Simulation summary

InAu7Ge2 in I4/mmm, (100) surface, 4.3 Å film by GGA-PBEsol -> mean distance to the nearest neighbour 2.623 Å, distance between the film's outermost nuclei 2.577 Å, shortest distance between two atoms 2.490 Å
tetragonal Sn1 V1 in I4/mmm, (110)-oriented surface, 9.0 Å slab by BEEF-vdW (remark: doubtful: it includes the strain energy of another functional's geometry) -> surface energy 1.2 J/m²
hexagonal P2 Pd1 W1 in P63/mmc by TM -> density of states within about 0.4 eV of the Fermi level 0.288 states/eV per atom
hexagonal Au1 Zn4 Zr1 in P6/mmm, substitutional Hf impurity at the Zr site, 1 out of 6 by r2SCAN meta-GGA -> lattice constant a 4.296 Å, lattice constant c 5.981 Å, mean distance from the doped site to its 14 nearest neighbours 2.912 Å, change in volume per atom -0.207 %
trigonal Al3 P1 Sb2 in P3m1, substitutional Ge impurity at the P site (site 2 of 2), 1 out of 8 by DFT-LDA (remark: doubtful: it includes the strain energy of another functional's geometry) -> substitution energy 1.3 eV
Sc6O3N2 in C2/m by r2SCAN meta-GGA -> transverse speed of sound in a polycrystal 5.099 km/s, elastic Debye temperature 728.9 K
tetragonal B2 Ta3 in P4/mbm, substitutional Nb impurity at the Ta site (12-fold site), 1 out of 24 by vdW-DF3-opt1 -> density of states within about 0.4 eV of the Fermi level 0.291 states/eV per atom
SrMg5Zn2 in Immm, neutral Zn vacancy, 24-atom cell, from the pure elements by SCAN+rVV10 (remark: doubtful: it includes the strain energy of another functional's geometry) -> defect formation energy 1.0 eV
tetragonal Ga2 Mg1 Y2 in P4/mbm by HSE06 hybrid DFT -> density of states within about 0.2 eV of the Fermi level 0.527 states/eV per atom
trigonal Ag1 Cl3 Mg1 in P-31m, (10-10)-oriented surface, 22.7 Å slab by r2SCAN meta-GGA -> mean distance to the nearest neighbour 2.453 Å, distance between the film's outermost nuclei 21.94 Å, shortest distance between two atoms 2.316 Å
monoclinic As1 Ga1 In7 Sb7 in Cm, neutral vacant Sb site (site 5 of 7), 48-site supercell by GGA-PBEsol -> mean outward shift of the defect site's first shell of neighbours -0.602 Å, largest shift of a host atom 0.845 Å
hexagonal Ga2 Ru1 Sc3 Zn3 in P-62m by r2SCAN meta-GGA -> energy of formation -0.5 eV per atom